With RPBE, we obtain for diffusion of the pair of substitutional B and a vacancy on Si sites along the coincidence interface of Si-terminated NiSi2(111) with Ti-terminated TiN(111) (matched at 7:12 surface cells, rotated by 10.9°, TiN strained by -2.8% and -2.8%) (remark: the same calculation in r2SCAN missed its lab check; an idealized interface; a path might leave an antisite behind) a migration barrier (along [-101]) of 1.55 eV, a migration barrier (along [1-21]) of 1.55 eV, a migration barrier in the easiest direction minus the bulk's of 0.22 eV and a migration barrier in the easiest direction minus the bulk's, plus the segregation energy of -0.64 eV.

With TASK on r2SCAN+rVV10 geometries, we obtain for Cl-substituted 2H-MoSe2 (P63/mmc, 2.08% of Se replaced, N_Cl = 6.7×10²⁰ cm⁻³) (bulk layered crystal, periodic array of neutral dopants, at the undoped r2SCAN+rVV10 lattice, site symmetry 3m, no spin-orbit coupling) (remark: not checked against measurements; another form is close in energy, and other methods may prefer it; its carriers are neither clearly free nor bound) a magnetic moment per dopant of 0.97 μB, a magnetic moment on Cl of 0.03 μB and a magnetic moment on Cl's neighbors of 0.98 μB.

With detailed balance with unit sticking on rev-vdW-DF2, we obtain for NH3 on Al-terminated Ni2Al3(10-11) (remark: this method missed its lab check on binding energies) a log10 of the desorption rate constant in s⁻¹ (200 °C) of 4.2, a log10 of the desorption rate constant in s⁻¹ (300 °C) of 6.1 and a log10 of the desorption rate constant in s⁻¹ (400 °C) of 7.4.

Calculations on the gas-phase dissociative electron attachment e⁻ + Sb(OH)(OiPr)2 → Sb(OH)(OiPr)⁻ + OiPr with r2SCAN-D4//ωB97X-D3(BJ) (remark: not checked against measurements) yield a thermochemical threshold energy at 0 K of 2.12 eV.